First-principles data

Formula; Case; Method; Remark; Reactive adsorption energy from the gas (negative if exothermic) [eV]
HBr adsorbed on hydroxylated α-Al2O3(0001), with 5.1 terminal OH and 5.1 bridging OH per nm²; coverage 0.73 per nm², reacted: split into Br (on Al) and H (on O), 1 Br-H bond opened; HSE06-D3//r2SCAN+rVV10; "not checked against measurements; other products may be lower"; -1.25
GeCl4 on clean monoclinic HfO2(-111); coverage 0.76 per nm², reacted: split into GeCl3 (on Hf and O) and Cl (on Hf), 1 Ge-Cl bond opened; RPBE-D3//r2SCAN+rVV10; "not checked against measurements; other products may be lower"; -1.74
GaMe3 adsorbed on GaN(0001), with three F for every four top Ga atoms; coverage 0.95 per nm², reacted: split into GaC2H6 (on F and Ga) and CH3 (on Ga), 1 Ga-C bond opened; rev-vdW-DF2//r2SCAN+rVV10; "not checked against measurements; the slab has an unscreened polarization field; other products may be lower"; -2.91
ZrCl4 adsorbed on bare Si(111), with adatoms and rest atoms (2×2); coverage 0.65 per nm², reacted: split into ZrCl3 (on Si) and Cl (on Si), 1 Zr-Cl bond opened; HSE06-D3//r2SCAN+rVV10; "the same calculation in r2SCAN+rVV10 missed its lab check; other products may be lower"; -2.05